Calculated properties

When BaFe2O4 (Cc) is calculated with r²SCAN+U, the largest atom-resolved magnetic moment is 3.99 μ_B and the μ_0M_s is 0.00 T. As measured, BaFe2O4 (Cmc21) has an ordered moment of 4.58 μB (for Fe).

When Hf2TiNbGa2 (Pmc21) is calculated with DFT-r2SCAN, the largest atom-resolved magnetic moment is 0.80 μ_B, the μ_0M_s is 0.00 T, the abs((N_↑ − N_↓)/(N_↑ + N_↓)) at E_F is 0.00 % and the ferromagnetic stabilization energy relative to the lowest competing magnetic order is -37 meV per magnetic atom.

We ran r²SCAN+rVV10 on the V-Au compound VAu3 (P4/mmm, #123) and found that its largest atom-resolved magnetic moment is 1.97 μ_B, its μ_0M_s is 0.00 T, its abs((N_↑ − N_↓)/(N_↑ + N_↓)) at E_F is 0.00 % and its ferromagnetic stabilization energy relative to the lowest competing magnetic order is -200.5 meV per magnetic atom.

When BaMnCrO6 (barium manganese chromium oxide) (Pmc2_1, #26) is calculated with r²SCAN+U, the largest atom-resolved magnetic moment is 2.58 μ_B, the μ_0M_s is 0.00 T and the ferromagnetic stabilization energy relative to the lowest competing magnetic order is -14 meV per magnetic atom.

We ran DFT-HSE06 on TlRuO4 (thallium ruthenium oxide) (P2_1/c, #14) and found that its largest atom-resolved magnetic moment is 1.44 μ_B, its μ_0M_s is 0.00 T and its ferromagnetic stabilization energy relative to the lowest competing magnetic order is -115 meV per magnetic atom.

When ZrVZn (Pmma) is calculated with DFT-r2SCAN, the largest atom-resolved magnetic moment is 0.96 μ_B, the μ_0M_s is 0.00 T and the abs((N_↑ − N_↓)/(N_↑ + N_↓)) at E_F is 0.00 %.

When Y2Co2Se5 (yttrium cobalt selenide) (P-4m2, #115) is calculated with r²SCAN+rVV10, the largest atom-resolved magnetic moment is 2.27 μ_B, the μ_0M_s is 0.00 T and the ferromagnetic stabilization energy relative to the lowest competing magnetic order is -138 meV per magnetic atom.

When NbMnAuSnSi (P21/m) is calculated with DFT-r2SCAN, the largest atom-resolved magnetic moment is 3.63 μ_B, the μ_0M_s is 0.00 T, the abs((N_↑ − N_↓)/(N_↑ + N_↓)) at E_F is 0.00 % and the ferromagnetic stabilization energy relative to the lowest competing magnetic order is -6 meV per magnetic atom.